Calculations on La3Te2S (space group I4/mmm, no. 139) with WC (remark: doubtful: the cell and its end members may not have kept one structure) yield an alloy formation enthalpy from the Fm-3m parent compounds LaTe and LaS of 65.00 meV per atom.